| Formula | Symmetry | Method | Remark | Result |
|---|---|---|---|---|
| GeAs2O7 | P-1 | r²SCAN | - | bulk modulus 73 GPa |
| ZnTiAs2O6 | Cm | r²SCAN | - | elastic constant (C44) 17.2 GPa; elastic constant (C55) 15.4 GPa; elastic constant (C66) 34.2 GPa; elastic constant (C15) 13.8 GPa; elastic constant (C25) 11.1 GPa; elastic constant (C35) 15.4 GPa |
| HfTe3 | P21/m | HSE | - | computed band gap with spin-orbit coupling 0.00 eV |
| CaIr4Si3 | P4/mmm | r²SCAN | - | resistivity times mean free path along worst axis 14.5 ×10⁻¹⁶ Ω m² |
| K2NaMnO4 | Fddd | r²SCAN+U | - | nearest neighbours (Mn–O) 1.69 Å; nearest neighbours (Na–O) 2.33 Å; nearest neighbours (K–O) 2.62 Å |
| Sc8Ge3Se4S | R-3m | r²SCAN | - | quadrupole coupling size (S) 1.01 MHz; highest NQR line (S) 0.505 MHz |
| NbBS | P-3m1 | r²SCAN+rVV10 | - | mean Bader basin volume (Nb) 11.6 Å³; mean Bader basin volume (B) 8.7 Å³; mean Bader basin volume (S) 22.0 Å³ |
| Li2MnAlS4 | P2/m | r²SCAN shifted to the HSE06 gap | - | computed onset above band gap 0.32 eV; onset of direct absorption at 10 per μm 0.99 eV; direct absorption at 589 nm 11 per μm; efficiency of an ideal solar cell 0.5 μm thick by direct absorption 17.5 % |
| Mn2TaGa | P4/mmm | r²SCAN | - | volume 14.4 Å³ per atom |
| IrSe2F | P3m1 | r²SCAN+rVV10 | - | mean Bader charge (Ir) 0.22 e; mean Bader charge (Se) 0.20 e; mean Bader charge (F) -0.62 e |
| LaY2InC | P4/mmm | r²SCAN | - | volume 25.7 Å³ per atom |
| Mg8RuIr2 | Immm | r²SCAN | metallic, and in good metals electrons carry most of the heat | bulk over shear modulus 2.20; longitudinal sound speed 4.84 km/s; transverse sound speed 2.57 km/s; mean sound speed 2.88 km/s; Debye temperature 330 K; minimum lattice thermal conductivity 0.83 W/(m K) |
| CaMnO3 | Pnma | r²SCAN+U | - | electrons per atom (filled shells, Mn 3d) 4.8; band centre from the valence band top (filled shells, Mn 3d) -3.81 eV; electrons per atom (filled shells, O 2p) 5.1; band centre from the valence band top (filled shells, O 2p) -2.17 eV |
| Na3LiNp2S6 | C2/m | r²SCAN | - | electron density of states mass 11 m_e; effective density of conduction states at 300 K 9.2e+20 per cm³; distance to the next conduction band of its spin 0.02 eV; hole mass 13 m_e; hole density of states mass 13 m_e; effective density of valence states at 300 K 1.1e+21 per cm³ |
| Ba4GeP | I41/amd | r²SCAN | - | resistivity times mean free path along worst axis 72.2 ×10⁻¹⁶ Ω m²; spin polarisation of current 100 % |
| VNiIrGa | I-4m2 | r²SCAN | - | sizes of spin moments (with spin-orbit coupling, V) 0.62 μB; sizes of spin moments (with spin-orbit coupling, Ni) 0.37 μB; net spin moment (with spin-orbit coupling) 0.99 μB per formula unit |